[RPBE-D3//r²SCAN+rVV10] NF₃ adsorbed on H-terminated Si(100)-(2×1) with one H per dimer atom, coverage 0.85 per nm², reacted: split into NF (on Si) and 2 × F (on Si), 2 F-N bonds opened (remark: not checked against measurements; other products may be lower): reactive adsorption energy from the gas (negative if exothermic) = -6.22 eV
[ωB97M-V//r²SCAN+rVV10] trimethylsiloxy-functionalized α-cristobalite SiO₂(101) (2.4 OSiMe3 and 2.4 OH per nm²) with adsorbed O₃, coverage 0.61 per nm², reacted: CH3O3 (with CH3 from the surface, on Si), 1 O-O bond opened and 1 O-O bond formed (remark: not checked against measurements; one of several forms of this termination; other products may be lower): reactive adsorption energy from the gas (negative if exothermic) = -3.37 eV